Simulation summary

Task: estimate the transition-state theory on optB88-vdW//r2SCAN+rVV10 result for the reaction Ge2H6 → GeH2(GeH3)* + H* on non-crystalline HfO2 with 6.7 surface OH groups per square nanometer (1.19 nm² cell, gas at 10 Pa) (remark: r2SCAN+rVV10 missed its lab check on sticking probabilities; one patch of a glass that a learned potential made; other bonds change too; with estimated vibrations).
Answer: log10 of the first-order rate constant for reaction of the adsorbed species, in s⁻¹, at 250 °C -2.2

Q: What does transition-state theory on rev-vdW-DF2//r2SCAN+rVV10 give for the reaction Hf(NMe2)4 → Hf(NMe2)3* + NMe2* (Hf(NMe2)4 = tetrakis(dimethylamido)hafnium) at a full inhibitor layer of butanethiol (bound by BuSH → C4H9S* + ½ H2; 5.3 per nm²) on W(110), with half a layer of O in threefold hollows (2×1) (1.70 nm² cell, gas at 10 Pa) (remark: not checked against measurements; from a constrained structure, not a true saddle; with estimated vibrations)?
A: The log10 of the first-order rate constant for reaction of the adsorbed species, in s⁻¹, at 250 °C is -55.6.

Task: estimate the transition-state theory on HSE06-D3(BJ)//r2SCAN+rVV10 result for the reaction Ru(PhEt)(Et-chd) → Ru(PhEt)* + Et-chd (Ru(PhEt)(Et-chd) = (1-ethyl-1,4-cyclohexadiene)(ethylbenzene)ruthenium) at a full inhibitor layer of (dimethylamino)trimethylsilane (bound by SiMe3(NMe2) + H* → SiC3H9* + C2H7N; 2.8 per nm²), less one molecule per cell, on non-crystalline SiO2 with 4.1 surface OH groups per square nanometer (1.45 nm² cell, gas at 10 Pa) (remark: not checked against measurements; from a constrained structure, not a true saddle; one patch of a glass that a learned potential made; the constraint may raise the top; the slab has a lower form; the true top may be higher; with estimated vibrations).
Answer: log10 of the first-order rate constant for reaction of the adsorbed species, in s⁻¹, at 250 °C -13.4

Task: estimate the transition-state theory on rev-vdW-DF2//r2SCAN+rVV10 result for the reaction Ru(cymene)(chd) → Ru(chd)* + cymene* (Ru(cymene)(chd) = (1,3-cyclohexadiene)(p-cymene)ruthenium) at a full inhibitor layer of acetylacetone (enol) (bound by Hacac → C5H7O2* + ½ H2; 3.4 per nm²) on clean TiN(100) surface (1.78 nm² cell, gas at 10 Pa) (remark: not checked against measurements; a structure isn't fully relaxed; a surface atom is drawn up, over an unknown barrier; from a constrained structure, not a true saddle; its electronic state is in doubt; the top may be a constrained point on the way into the layer; with estimated vibrations).
Answer: log10 of the first-order rate constant for reaction of the adsorbed species, in s⁻¹, at 250 °C -60.7

Task: estimate the transition-state theory on rev-vdW-DF2//r2SCAN+rVV10 result for the reaction TiI4 → TiI3* + I* at a full inhibitor layer of butanethiol (bound by BuSH → C4H9S* + ½ H2; 6.1 per nm²) on bare Cu(111) (1.48 nm² cell, gas at 10 Pa) (remark: not checked against measurements; a surface atom is drawn up, over an unknown barrier; from a constrained structure, not a true saddle; its electronic state is in doubt; with estimated vibrations).
Answer: log10 of the first-order rate constant for reaction of the adsorbed species, in s⁻¹, at 400 °C -9.0